Task: estimate the SevenNet-0 (machine-learned potential) result for AlBiO3 (C2/m) (+1% biaxial strain in the (001) plane).
Answer: average volume per atom 12.6 Å^3/atom

Task: estimate the r2SCAN result for Na2Ca2PAs (P4mm) (remark: doubtful).
Answer: direction-averaged hole mass mh (harmonic mean) 2.874 mₑ